First-principles data

Q: What does optB88-vdW give for Bi2S2Se (Immm)?
A: The calculated electronic band gap is 0.8 eV.

Task: estimate the PBEsol+DMFT result for Ru3Ir2Ag (P3m1, trigonal).
Answer: calculated electronic band gap 0.0 eV

Task: estimate the GW (G₀W₀@r2SCAN) result for MgZnCd2Te4 (Cm, monoclinic) (+3% biaxial strain in the (010) plane).
Answer: calculated electronic band gap 1.9 eV

Task: estimate the r2SCAN+D3(BJ) result for AlAsO4 (aluminium arsenate) (I-4, tetragonal).
Answer: calculated electronic band gap 5.3 eV

Task: estimate the RS-DDH result for LiIn2SbTe2 (I-4m2, tetragonal) (-1.5% biaxial strain in the (110) plane).
Answer: calculated electronic band gap 1.0 eV

In experiments on LiCuS (phase not stated), the optical gap is 2.0 eV (assuming indirect transition, sputtered film, optical transmission and reflection).
Task: estimate the r2SCAN0 result for LiCuS (P-6m2, hexagonal).
Answer: calculated electronic band gap 1.7 eV

Task: estimate the PBEsol+DMFT result for Y2Ni2Te (P-6m2) (+2% biaxial strain in the (0001) plane).
Answer: calculated electronic band gap 0.0 eV

Q: What does WC give for LuAlNb2O8 (Cm)?
A: The calculated electronic band gap is 3.1 eV.

Task: estimate the GGA-PBEsol result for Rb3LaCl6 (R-3).
Answer: calculated electronic band gap 4.9 eV

Q: What does HSE06 give for TiMoN (P4/nmm)?
A: The calculated electronic band gap is 0.0 eV.

Task: estimate the HLE17 result for B3PAsSb (Cm, monoclinic).
Answer: calculated electronic band gap 1.3 eV

Q: What does HSE06 give for CuCd2GaSe4 (I-4, tetragonal) (-1.2% biaxial strain in the (110) plane)?
A: The calculated electronic band gap is 1.2 eV.